DFT results

r²SCAN predicts that KBiP2S6 [P21] has an average volume of potassium atoms by Bader partitioning of 21.8 Å3, an average volume of bismuth atoms by Bader partitioning of 22.4 Å3, an average volume of phosphorus atoms by Bader partitioning of 11.0 Å3 and an average volume of sulfur atoms by Bader partitioning of 30.8 Å3.
r²SCAN gives Sc2Ti4Sn3N3 [C2/c] an average volume of scandium atoms by Bader partitioning of 10.2 Å3, an average volume of titanium atoms by Bader partitioning of 10.4 Å3, an average volume of tin atoms by Bader partitioning of 27.0 Å3 and an average volume of nitrogen atoms by Bader partitioning of 13.0 Å3.
r²SCAN gives Sc4Ir5Al [P4/mmm] an average volume of scandium atoms by Bader partitioning of 9.3 Å3, an average volume of iridium atoms by Bader partitioning of 23.4 Å3 and an average volume of aluminum atoms by Bader partitioning of 5.1 Å3.
r²SCAN predicts that Ba₂Pt₄InSb₃ [No. 115] has an average volume of barium atoms by Bader partitioning of 25.2 Å3, an average volume of platinum atoms by Bader partitioning of 25.7 Å3, an average volume of indium atoms by Bader partitioning of 19.7 Å3 and an average volume of antimony atoms by Bader partitioning of 23.1 Å3.
r²SCAN gives VPd3Au12 [P4/mmm] an average volume of vanadium atoms by Bader partitioning of 10.8 Å3, an average volume of palladium atoms by Bader partitioning of 15.4 Å3 and an average volume of gold atoms by Bader partitioning of 17.7 Å3.
r²SCAN predicts that Co₃Ni₈ [No. 12] has an average volume of cobalt atoms by Bader partitioning of 10.3 Å3 and an average volume of nickel atoms by Bader partitioning of 10.7 Å3.
r²SCAN gives YIr₃Si₂ [No. 74] an average volume of yttrium atoms by Bader partitioning of 14.6 Å3, an average volume of iridium atoms by Bader partitioning of 20.8 Å3 and an average volume of silicon atoms by Bader partitioning of 9.4 Å3.
r²SCAN predicts that Ba₆Ag₃O [No. 36] has an average volume of barium atoms by Bader partitioning of 38.7 Å3, an average volume of silver atoms by Bader partitioning of 56.0 Å3 and an average volume of oxygen atoms by Bader partitioning of 19.8 Å3.